| formula | symmetry | system | functional | remark | result | expt. |
|---|---|---|---|---|---|---|
| HfS3 | P21/m | - | r²SCAN+rVV10 | - | electron DOS mass 1.36 mₑ; DOS effective mass m<sub>d</sub>* for holes 2.13 mₑ; minimum CB to CB+1 separation ΔE<sub>min</sub> around the CBM 0.64 eV; lightest principal electron mass 0.28 mₑ; m*<sub>e</sub> along the heaviest axis 14.2 mₑ; abs(E<sub>c</sub>↑ − E<sub>c</sub>↓) 0.00 eV | - |
| CsAsO<sub>3</sub> | P-42<sub>1</sub>c | - | r²SCAN | - | net magnetization 0.00 μ_B/atom | - |
| GaSiAsSe | P-6m2 | - | vdW-DF3-opt2 | - | density ρ 4.42 g/cm^3; formation energy ΔE<sub>cp</sub> relative to the most competing phases 14 meV/atom | - |
| ScCsP<sub>2</sub>S<sub>6</sub> | P312 | - | r²SCAN+rVV10 with independent particles and HSE06's gap | - | Abbe number V<sub>d</sub> 14.6 | - |
| SrPbSe2 | I41/amd | - | r²SCAN+rVV10 | - | formation enthalpy -1.53 eV atom⁻¹ | - |
| Ag<sub>2</sub>InGaTe<sub>4</sub> (silver indium gallium telluride) | I-42m | temperature: 300 | Boltzmann equation in PET-MAD, on a structure that the potential relaxed and DFT didn't | - | isotropic average of the lattice thermal conductivity κ<sub>l</sub> at room temperature from MLP-based BTE calculations 2.23 W/mK; MLIP-BTE lattice thermal conductivity κ<sub>L</sub> in the best-conducting direction at room temperature 2.34 W/mK; κ<sub>L</sub> along the lowest-κ direction at room temperature (MLIP, BTE) 1.99 W/mK; ratio of maximum to minimum directional lattice thermal conductivity at room temperature from the Boltzmann transport equation with a machine learning interatomic potential 1.18; isotropic average of κ<sub>l</sub> at room temperature in the absence of isotopic disorder (MLFF-based Boltzmann transport calculation) 2.24 W/mK; average phonon linewidth as a percentage of frequency at room temperature from a BTE calculation with a machine learning potential (MLP) 3.30 % | - |
| Sr8Be2GeSi5B4O28 | P2 | - | r²SCAN | - | formation enthalpy -3.04 eV atom⁻¹ | - |
| Ce<sub>2</sub>O<sub>2</sub>Se | P-3m1 | - | the free ion's multiplets | - | 300 K effective moment of the f-block ion in the free-ion limit 2.6 μ_B | - |
| SnTi<sub>3</sub>Po<sub>4</sub>O<sub>16</sub> | C2 | - | r²SCANh | - | calculated fundamental gap including spin–orbit effects 2.98 eV; density ρ 7.81 g/cm^3 | - |
| CdZnInOF5 | Pca2_1 | - | HSE06 | - | calculated energy band gap 3.09 eV | - |
| LaCuO3 | Ibca | - | r²SCAN+U | - | calculated energy band gap 0.79 eV | - |
| MgZnGe | P4/nmm | - | r²SCAN | - | formation enthalpy -0.12 eV atom⁻¹ | - |
| Ga<sub>2</sub>ZnGeO<sub>6</sub> | R3 | temperature: 300, bands: hse06, carriers: electrons, doping: 19 | AMSET (r²SCAN's bands fitted to HSE06's, with spin-orbit coupling) | - | electron mobility at room temperature (AMSET) 276 cm²/(V s); AMSET-calculated n-type mobility at room temperature along the axis with the second-highest mobility 279 cm²/(V s); ratio of POP to total scattering rate for electrons in the pristine crystal at room temperature 90 %; electron POP scattering rate at room temperature (undoped crystal) 21.6 per ps; AMSET carrier mobility at an n-type doping level of 10¹⁹ cm⁻³ and T = 300 K 189 cm²/(V s); electrical conductivity σ calculated with AMSET for 10¹⁹ cm⁻³ electron doping at room temperature 302 S/cm | - |
| ZrMn<sub>2</sub>Rb<sub>6</sub>O<sub>2</sub>F<sub>10</sub> | I4/mmm | - | r²SCAN+U+rVV10 | - | largest local moment 4.21 μ_B; magnetization 0.00 T; energy of the lowest non-ferromagnetic order relative to the ferromagnetic state -25 meV per magnetic atom | - |
| Sc<sub>2</sub>Cu<sub>3</sub>Zn<sub>8</sub>Al<sub>6</sub> intermetallic | R-3m | - | PBEsol | - | incompressibility 105 GPa | - |
| Sr<sub>3</sub>BO<sub>3</sub>P | P6<sub>3</sub>/mmc | (0001) facet | r²SCAN | may be polar | surface formation energy 1.09 J/m² | - |
| Ir<sub>2</sub>P (iridium phosphide) | Fm-3m | (210) facet | r²SCAN | - | surface formation energy 2.14 J/m² | - |
| TaNb<sub>2</sub>Mo<sub>3</sub> intermetallic | P-3m1 | (02-21) facet | r²SCAN | - | surface formation energy 3.13 J/m² | - |
| Ba5Nb4O15 | P-3m1 | - | r²SCAN | - | phonon thermal conductivity κ<sub>ph</sub> in the direction where it is highest, from the Boltzmann equation with r2SCAN at room temperature 2.92 W/mK | - |
| ZnBeSe<sub>2</sub> (zinc beryllium selenide) | I-42d | - | DD-r²SCANH with spin-orbit coupling | - | E<sub>g</sub>^dir − E<sub>g</sub> (DD-r2SCANH) 0.00 eV | - |
| Be<sub>2</sub>B<sub>2</sub>O<sub>5</sub> | Ima2 | temperature: 300 | r²SCAN | - | phonon thermal conductivity κ<sub>ph</sub> in the direction where it is highest, from the Boltzmann equation with r2SCAN at room temperature 28.47 W/mK; lattice contribution to the thermal conductivity at room temperature (directional average, single isotope per element, r2SCAN + BTE) 19.35 W/mK; four-phonon scattering fraction for heat-carrying modes at room temperature from the Boltzmann transport equation with r2SCAN 12.3 %; phonon mean free path at 50% cumulative lattice thermal conductivity at room temperature (BTE, r2SCAN) 28.1 nm; lattice thermal conductivity along the a axis at room temperature from the Boltzmann transport equation with r2SCAN 9.84 W/mK; lattice contribution to the thermal conductivity along b at room temperature (Boltzmann transport, r2SCAN meta-GGA) 18.93 W/mK | - |
| Cu<sub>2</sub>TiSe<sub>3</sub> (copper titanium selenide) | C222 | temperature: 600, bands: hse06, carriers: holes, doping: 19 | r²SCAN's bands fitted to HSE06's (with spin-orbit coupling) | - | HSE06 band gap of the underlying bands, including spin–orbit coupling 1.48 eV | - |
| GaAlSb<sub>2</sub> (gallium aluminum antimonide) | I-42d | - | Meep, on r²SCAN with the gap of HSE06 | - | wire grid polarizer contrast ratio at 365 nm 32.7 dB; wire-grid transmission for the passed polarisation at 365 nm 60 % | - |
| Ba<sub>2</sub>BiNbO<sub>6</sub> (barium bismuth niobium oxide) | R-3 | (0001) facet | r²SCAN | - | surface formation energy 0.64 J/m² | - |
| CdZn<sub>2</sub>As<sub>2</sub> (cadmium zinc arsenide) | I4<sub>1</sub>/acd | - | r²SCAN | - | average volume per atom 22.0 Å³/atom | - |
| CuS (copper sulfide) | R-3m | - | r²SCAN+D4 | - | density ρ 4.57 g/cm^3; formation energy ΔE<sub>cp</sub> relative to the most competing phases 130 meV/atom; DOS at the Fermi level 0.95 per eV per atom | CuS (covellite, P63/mmc): density 4.7 g/cm³ (specific gravity) |
| Ra3Sn | Pnma | (031) surface | r²SCAN | - | surface formation energy 0.36 J/m² | - |
| Sc<sub>2</sub>SCl<sub>2</sub> | P-3m1 | - | r²SCAN+rVV10 | - | shear modulus 17 GPa; Young's modulus E 45 GPa | - |
| CdAu<sub>2</sub>SnSe<sub>4</sub> (cadmium gold tin selenide) | C2/c | - | r²SCAN | - | incompressibility 37 GPa | - |
| LiLa2Mg3 | R-3m | - | r²SCAN | - | net magnetization 0.00 μ_B/atom | - |
| Cd<sub>3</sub>BeSe<sub>4</sub> (cadmium beryllium selenide) | P-43m | (210) facet | r²SCAN+rVV10 | - | surface formation energy 0.74 J/m² | - |
| YTiTaO<sub>6</sub> (yttrium titanium tantalum oxide) | P3 | - | HSE06, on the structure from r²SCANh, of the electrons alone, at long wavelengths | - | refractive index n (HSE06) 2.066; birefringence Δn calculated with HSE06 0.240 | - |